DFT results

compound & symmetry & case & method & remark & result \\
\hline
PdCu₅ & Cmmm & Pt replacing Cu (site 1 of 3), 1 in 30 & optB88-vdW & - & electronic density of states near the Fermi level (within about 0.4 eV) 0.309 states/eV per atom \\
In₄HgSeTe₂ & P2/m & neutral Se vacancy, 32-atom cell & r2SCAN & - & electronic density of states near the Fermi level (within about 0.4 eV) 0.338 states/eV per atom \\
Sr₅Au₄Ge & P4/mmm & - & HISS & - & electronic density of states near the Fermi level (within about 0.4 eV) 0.481 states/eV per atom \\
CaYPd₅Si₂ & P4/mmm & neutral native Pd interstitial, 36-atom cell & HISS & - & electronic density of states near the Fermi level (within about 0.4 eV) 0.313 states/eV per atom \\
Ca₂Cr₂O₅ & Cm & - & PBEsol & not the ground state; doubtful: it relaxed to a cell whose proportions differ from the given one's by over 8% & electronic density of states near the Fermi level (within about 0.4 eV) 0.351 states/eV per atom; spin polarization near the Fermi level 97.68 %; maximum site-projected spin moment 2.392 μ_B \\
AuO & C2/c & neutral Au vacancy (next to 4 O), 32-atom cell & PBEsol & - & electronic density of states near the Fermi level (within about 0.4 eV) 0.305 states/eV per atom \\
Co₃Ni₃Si₄ & Pmm2 & Pd replacing Ni (next to 2 Co, 3 Ni and 6 Si), 1 in 12 & r2SCAN+rVV10 & - & electronic density of states near the Fermi level (within about 0.4 eV) 0.537 states/eV per atom; spin polarization near the Fermi level -22.43 %; total spin moment m_s of the cell 12.12 μ_B; maximum site-projected spin moment 1.397 μ_B \\
Ti5Si & Cmmm & Mo substituting for Ti (site 1 of 3), 1 in 30 & HISS & - & electronic density of states near the Fermi level (within about 0.4 eV) 0.696 states/eV per atom \\
Magnéli phase Ti₈O₁₅ & - & - & r2SCAN & - & electronic density of states near the Fermi level (within about 0.4 eV) 0.413 states/eV per atom; spin polarization near the Fermi level 43.18 %; maximum site-projected spin moment 0.323 μ_B \\
In2AlTe4 & I-42m & - & LDA & - & electronic density of states near the Fermi level (within about 0.4 eV) 0.271 states/eV per atom \\
VMo3 & Fm-3m & Nb substituting for V, 1 in 8 & r2SCAN & - & electronic density of states near the Fermi level (within about 0.4 eV) 0.517 states/eV per atom \\
VSi₂ (vanadium disilicide) & P3₂12 & Pb replacing vanadium, 1 in 9 & r2SCAN & - & electronic density of states near the Fermi level (within about 0.4 eV) 0.416 states/eV per atom \\
MnAl₂Si & P6₃/mmc & Fe replacing Al, 1 in 16 & PBEsol & - & electronic density of states near the Fermi level (within about 0.4 eV) 0.521 states/eV per atom; spin polarization near the Fermi level -3.40 %; total spin moment m_s of the cell 3.539 μ_B; maximum site-projected spin moment 2.070 μ_B \\
Hf₂MnCo₃ & P6₃/mmc & Nb replacing Hf, 1 in 12 & r2SCAN & not the ground state & electronic density of states near the Fermi level (within about 0.4 eV) 0.936 states/eV per atom; spin polarization near the Fermi level -23.38 %; total spin moment m_s of the cell 30.43 μ_B; maximum site-projected spin moment 2.930 μ_B \\
Ca₂Au₃InAl₄ & P4̄m2 & neutral In antisite on the Au site (4-fold site), 30-atom cell & BEEF-vdW & - & electronic density of states near the Fermi level (within about 0.4 eV) 0.405 states/eV per atom \\
Zr₈CN₇ & P4/mmm & neutral N vacancy (site 1 of 4), 32-atom cell & HSE06 & - & electronic density of states near the Fermi level (within about 0.4 eV) 0.288 states/eV per atom \\